With r²SCAN+rVV10+SOC, we obtain for the CaLa$_{2}$Pd (110) surface [Pnma] (9.0 Å thick film) (remark: doubtful: it includes the strain energy of another functional's geometry) a γ$_{surf}$ of 1.09 J m-2.